Calculated properties

[rev-vdW-DF2] CHC(O)CHC(CH)O adsorbed on Ir(100): minimum bond length from adsorbed-species carbon to surface iridium = 2.06 angstrom, minimum bond length from adsorbed-species oxygen to surface iridium = 2.08 angstrom, maximum C-C bond length within the adsorbate = 1.50 angstrom, length of the C–O bond in the adsorbed state = 1.32 angstrom
[hybrid DFT (HSE06)] hexagonal La2O3 in P-3m1, Al on La's site next to F on O's site, charge 0, spin 1/2, on the O site with 6 La at a mean 2.73 Å, about C1 symmetry, nucleus: La with 7 O at 2.33 to 2.74 Å, 3.86 Å from the atom with the most spin (remark: the cell is far too small for this state; the isotropic part lacks core polarization): isotropic hyperfine constant a_iso of ¹³⁹La = 22.1 MHz, axial component T of the ¹³⁹La A-tensor (A∥ = a_iso + 2T) = -0.35 MHz
[LAK ΔSCF on r2SCAN geometries] amorphous Ga-Zn mixed oxide with a molar Ga-to-Zn ratio of 1:2, O atom (of a hydroxyl; neighbours Zn at 2.01 Å (which has 4 O), Zn at 2.04 Å (4 O), Zn at 2.05 Å (4 O); H at 0.969 Å; 0.97 Å from the defect) at interstitial H (charge +1; as a hydroxyl; nearest metals Zn at 2.4 Å, Zn at 2.5 Å, Zn at 2.6 Å, Zn at 3.2 Å and Zn at 3.2 Å) (remark: a learned potential made the glass; without the cell's charged background, about 0.2 eV higher per unit of positive charge): ΔEB(O 1s) with respect to the pristine-film O average = 1.89 eV
[DD-r2SCAN] w-aluminum nitride, beryllium-germanium pair (BeAl–GeAl), in its lowest form at each charge (remark: not checked against measurements): lowest principal value of the force dipole tensor at defect charge q = 0 (positive when it dilates the crystal) = -6.0 eV, P2 (q = 0), elastic dipole tensor eigenvalue with P1 ≤ P2 ≤ P3 (positive for expansion) = -5.6 eV, largest principal value of the elastic dipole tensor in charge state 0 (positive for lattice expansion) = -4.8 eV
[hybrid DFT (HSE06)] 4H-silicon carbide, silicon-fluorine pair (Si_C–Fᵢ), on the hexagonal site of C, net spin 0 μB at charge +1 and 1 μB at charge 0, in a metastable form at charge +1 (remark: one charge is never the lowest (negative U); one vibration describes it poorly; from an extrapolated curve; such values missed their lab check): S (q = 0, from the q = +1 geometry) = 50
[LAK on r2SCAN geometries] amorphous In-Zn mixed oxide with a molar In-to-Zn ratio of 1:5, Zn atom (bonded to 4 O at 1.94 to 2.01 Å), defect-free, quenched sample 4 (remark: such values missed their lab check; a learned potential made the glass): nuclear quadrupole coupling constant C_Q of ⁶⁷Zn = 22.2 MHz
[HSE06 on r2SCAN geometries] amorphous In-Zn mixed oxide with a molar In-to-Zn ratio of 2:1, O atom (bonded to 3 In and 1 Zn; 3.38 Å from the defect) at an O vacancy (charge +2; the missing O was bonded to 4 In and 1 Zn; nearest metals In at 2.3 Å, In at 2.3 Å, Zn at 2.4 Å, In at 2.4 Å and In at 2.5 Å) (remark: such values missed their lab check; a learned potential made the glass): NQCC C_Q for ¹⁷O = 2.67 MHz
[HSE06 on r2SCAN geometries] amorphous InGaZnO₄ quenched at 270 K/ps, O atom (bonded to 2 Ga and 1 Zn; 2.64 Å from the defect) at an O vacancy with one H 2.1 Å away (charge -1; as H on metal; the missing O was bonded to 1 Ga and 3 Zn; the metals nearest to the vacant site are Ga at 1.7 Å, Zn at 1.8 Å, Zn at 2.0 Å, Zn at 2.6 Å and Zn at 2.7 Å) (remark: such values missed their lab check; a learned potential made the glass; it may ionize in a larger cell; metals trap two of the electrons, and in HSE06 such forms are almost never as stable as charge +1; includes a lasting rearrangement of the glass): NQCC C_Q for ¹⁷O = -4.65 MHz
[ωB97M-V//ωB97X-D3(BJ)] gas-phase dissociation BMe2(hfac)⁻ → BMe2⁻ + hfac, hfac: hexafluoroacetylacetonato (remark: not checked against measurements): D(0 K) = 7.88 eV
[DD-r2SCAN] m-hafnium oxide, niobium-yttrium pair (NbHf–YHf), in its lowest form at each charge (remark: not checked against measurements): lowest principal value of the force dipole tensor at defect charge q = 0 (positive when it dilates the crystal) = 2.0 eV, P2 (q = 0), elastic dipole tensor eigenvalue with P1 ≤ P2 ≤ P3 (positive for expansion) = 3.9 eV, largest principal value of the elastic dipole tensor in charge state 0 (positive for lattice expansion) = 7.3 eV
[HSE06 on r2SCAN geometries] amorphous In-Zn mixed oxide with a molar In-to-Zn ratio of 5:1, O atom (bonded to 3 In; 3.71 Å from the defect) at an O vacancy holding one H (charge -1; as H on metal; the missing O was bonded to 3 In; nearest metals In at 1.7 Å, In at 1.9 Å, In at 2.3 Å, Zn at 3.0 Å and In at 3.8 Å) (remark: such values missed their lab check; a learned potential made the glass; it may ionize in a larger cell; metals trap two of the electrons, and in HSE06 such forms are almost never as stable as charge +1): NQCC C_Q for ¹⁷O = 5.34 MHz
[hybrid DFT (HSE06)] low quartz (silica), tin-copper pair (Sn_Si–Cuᵢ), charge 0, spin 1/2, about C1 symmetry, nucleus: O with 1 Si at 1.61 Å, 1 Cu at 1.97 Å and 1 Sn at 2.10 Å, 2.1 Å from the atom with the most spin (remark: this charge is never the stable one): smallest-magnitude principal value of the ¹⁷O hyperfine tensor = -15.0 MHz, principal component of A(¹⁷O) with the second-largest magnitude = -15.1 MHz, ¹⁷O principal hyperfine coupling constant (largest in magnitude) = -19.8 MHz, A_iso^core(¹⁷O) = 0.61 MHz
[r2SCAN on r2SCAN+rVV10 geometries] (0001) face of wurtzite-structure ZnO after hydroxylation, carrying 5.6 OH bridges per nm², surface O atom (bonded to H and Zn, and to Ta of the adsorbate; donating an H bond to O; 0.4 Å above the adsorbate-free surface's top heavy atom) beside the adsorbed product of the step O-H* + Ta(NMe2)5 → O-Ta(NMe2)4* + HNMe2, coverage 0.92 per nm² (remark: the slab has an unscreened polarization field; the product may have lower forms): Bader atomic charge q(O) in the electronic ground state = -1.32 e, final-state Bader charge of O, including the core-hole charge = -1.04 e
[G0W0@ωB97X-D3(BJ)//ωB97X-D3(BJ)] gaseous ClO2, name: chlorine dioxide (remark: not checked against measurements): binding energy of occupied level 1 counted down from the HOMO, degenerate levels counted once = 10.7 eV, binding energy of occupied level 2 counted down from the HOMO, degenerate levels counted once = 12.5 eV, binding energy of occupied level 3 counted down from the HOMO, degenerate levels counted once = 13.0 eV, binding energy of occupied level 4 counted down from the HOMO, degenerate levels counted once = 13.4 eV, binding energy of occupied level 5 counted down from the HOMO, degenerate levels counted once = 14.3 eV, binding energy of occupied level 6 counted down from the HOMO, degenerate levels counted once = 17.4 eV
[r2SCAN+rVV10] O(2×2)/Pt(111), ¼ ML in fcc sites, etch step HCl(g) → Cl (on 1 Pt) + H (on 1 O) (HCl splitting its H-Cl bond, starting over Pt and O), 1.07 nm² cell (remark: its electronic state is in doubt): atomic charge of the reacting Pt atom at the transition state from Bader analysis = 0.21 e, atomic charge of the reacting O atom at the transition state from Bader analysis = -0.86 e, atomic charge of the reacting Cl atom at the transition state from Bader analysis = -0.36 e, atomic charge of the reacting H atom at the transition state from Bader analysis = 0.47 e
[DD-PBE0 on HSE06 geometries] theta-alumina, magnesium-magnesium pair (MgAl–MgAl), charge +1, spin 3/2, on the Al site with 4 O at a mean 1.77 Å and the Al site with 6 O at a mean 1.93 Å, about C1 symmetry, nucleus: Al with 6 O at 1.88 to 1.93 Å, 1.88 Å from the atom with the most spin (remark: the isotropic part lacks core polarization): a_iso(²⁷Al) = -6.90 MHz, axial part b of the aluminum-27 hyperfine interaction (A∥ = A_iso + 2b) = 0.47 MHz
[DFT (PBEsol)] (110)-oriented Si with H surface termination, band of the bend of GeH bonded to three Si (4 modes per cell) at the reacting site before the step H* + H* → H2(g) (at two top atoms that face each other across a trough (Ge-H and Ge-H)), 1.3 nm² cell (remark: not checked against measurements; rough, from few k-points): IR intensity per cell summed over both in-plane directions = 970 km/mol
[r2SCAN+rVV10] SiH2(NHtBu)2 adsorbed on GaN(0001), with OH on three in four of the top Ga atoms and H2O on the rest, coverage 0.95 per nm², intact (remark: the slab has an unscreened polarization field; the surface is metastable, as it has a lower form): Bader net charge on the adsorbed molecule or its fragments = 0.06 e, adsorbate-induced shift of the vacuum level = -0.23 eV
[r2SCAN molecular dynamics] pristine W(110) after an uptake of 10.6 H atoms nm⁻², recoil ejection of WH from the surface, kick along the outward normal to the group WH as a whole with ligands that it shared with its neighbours, which has 10 W-W, 2 W-H and 2 H-W bonds to the surface and whose W lies 1.06 Å below the highest atom, 0.85 nm² cell at 0 K, one trajectory after a recoil of 11.46 eV, the departing fragment being the kicked atoms with any ligands that hung on them, less any that have broken away: normal kinetic energy of the departing fragment at 170.28 fs = 1.10 eV, normal kinetic energy of the departing fragment at 222.61 fs = 0.68 eV, normal kinetic energy of the departing fragment at 281.18 fs = 0.56 eV
[r2SCAN-D4//ωB97X-D3(BJ)] protolytic cleavage of a ligand from WBr₅ by HN(CH₃)₂ yielding W(N(CH₃)₂)Br₄ and HBr in the gas phase (remark: the same calculation in ωB97M-V missed its lab check on activation energies; strong spin-orbit coupling is left out): doublet TS enthalpy relative to isolated reactants (T = 298 K) = 14.3 kJ mol⁻¹
[DFT (r2SCAN)] tantalum nitride in P6̄m2, sulfur trapped by the tantalum vacancy, S next to 2 N, including the vacancy's formation, S taken from H2S with release of H2, removed Ta referred to the pure element (remark: not checked against measurements): heat of solution without zero-point correction = 6.68 eV, dissolution energy including zero-point vibrational energy = 6.60 eV
[DFT (r2SCAN)] an As vacancy near the interface of pseudomorphic In0.5Ga0.5P on GaAs(001), 4.9 Å into the GaAs from interface 1, at a site bonded to 4 Ga (remark: one site in one model; one charge is only metastable; the same calculation in HSE06 missed its lab check): Fermi level position above the GaAs VBM where the stable charge state changes between +3 and +2 = -0.17 eV, Fermi level position above the GaAs VBM where the stable charge state changes between +3 and +1 = -0.30 eV, Fermi level position above the GaAs VBM where the stable charge state changes between +2 and +1 = -0.43 eV
[r2SCAN ΔSCF on r2SCAN+rVV10 geometries] hydroxylated anatase TiO₂(001) slab with 4.7 terminally bound OH per nm² of surface, N atom (bonded to 2 C and Hf, and to Ti of the surface) of intact adsorbed HfCp(NMe2)3, coverage 0.78 per nm² (remark: not checked against measurements; the real surface's full reconstruction is left out; at best metastable, as a reacted form is lower): nitrogen 1s core-electron binding-energy shift relative to N bonded to 2 C and Hf in gaseous HfCp(NMe2)3, averaged over 3 such atoms = 0.93 eV, initial-state effect on the N 1s CLBE shift, referenced to N bonded to 2 C and Hf in HfCp(NMe2)3 vapor, mean over 3 such atoms = 2.23 eV, final-state contribution to the N 1s core-level shift vs. N bonded to 2 C and Hf in gas-phase HfCp(NMe2)3, averaged over 3 such atoms = -1.30 eV
[TASK] O vacancy near the interface in HfO₂/SiO₂/Si(001), 0.1 Å into the amorphous SiO2 from interface 3, the second interface of SiO2 with HfO2, at a site bonded to 3 Hf (remark: one site in one model; the same calculation in HSE06 missed its lab check): trap energy ET − EV for the +1/0 transition, referenced to the Si valence band = 0.32 eV
[G0W0@ωB97X-D3(BJ)//ωB97X-D3(BJ)] gaseous AlBr3(CO), name: tribromo(carbonyl)aluminium (remark: not checked against measurements): binding energy of occupied level 2 counted down from the HOMO, degenerate levels counted once = 11.2 eV, binding energy of occupied level 3 counted down from the HOMO, degenerate levels counted once = 11.3 eV, binding energy of occupied level 4 counted down from the HOMO, degenerate levels counted once = 12.7 eV, binding energy of occupied level 5 counted down from the HOMO, degenerate levels counted once = 14.1 eV, binding energy of occupied level 6 counted down from the HOMO, degenerate levels counted once = 17.9 eV, binding energy of occupied level 7 counted down from the HOMO, degenerate levels counted once = 18.7 eV
[RPBE on rescaled r2SCAN geometries] zirconium disilicide in Cmcm, migration of the helium interstitial (remark: not checked against measurements; reaching this path from the most stable site may cost more): migration energy Em along [001] excluding zero-point energy = 1.23 eV, activation energy for migration parallel to [001] including r2SCAN zero-point energy = 1.19 eV
[r2SCAN+rVV10 on rescaled r2SCAN geometries] aluminum in Fm3̄m, bound vacancy–phosphorus pair, vacancies in equilibrium, under 1 bar each of PH3 and H2, if no compound forms (remark: not checked against measurements): log10 of the phosphorus solubility (atoms per host atom) at 100 °C = -3.2
[DD-RSH-CAM] β-gallium oxide in C2/m, substitutional silicon on the oxygen site (SiO), on the 4i site with 3 Ga neighbours at a mean 1.87 Å: most positive stable charge state = 6 e
[r2SCAN on r2SCAN+rVV10 geometries] clean GaAs(110), N atom (bonded to 2 C and Hf; one of 2 alike) of intact adsorbed Hf(NMe2)4, coverage 0.74 per nm²: Bader atomic charge q(N) in the electronic ground state = -1.26 e, final-state Bader charge of N, including the core-hole charge = -1.19 e, Bader electrons gained by the adsorbate upon core-hole creation (overestimates the charge transfer) = 0.25
[HSE06 on r2SCAN+rVV10 geometries] ZrO₂:Ti (12.5 cat%) in the monoclinic P21/c phase, clamped to the polar phase's (001) plane at +2% biaxial strain, in its own lowest orientation, one quasi-random Zr28Ti4O64 cell (remark: not checked against measurements): ΔE_HOMO relative to the polar Pca2_1 film, aligned at the anions = 0.11 eV, CBM relative to the polar Pca21 film's CBM, anion-aligned = -0.03 eV
[r2SCAN+rVV10 with HSE06 band edges] zinc-blende indium phosphide, substitutional barium on the indium site (BaIn) (remark: unreliable, as a larger cell changes the relaxation energy greatly; this method missed its lab check on levels): Franck-Condon shift dFC for capture of a hole by a center of charge -1 = 0.35 eV
[r2SCAN+rVV10] isolated Cu adatom at the B-type step (triangular microfacet) on Re(0001) (remark: this method missed its lab check on barriers): hop barrier on the terrace at the top of the step = 0.162 eV, Ed for hopping along the lower side of the step edge = 0.439 eV, step-down diffusion barrier via the hopping mechanism, relative to the upper-edge site = 0.335 eV, Ehrlich–Schwoebel barrier for hopping (step-descent saddle energy minus terrace saddle energy) = 0.257 eV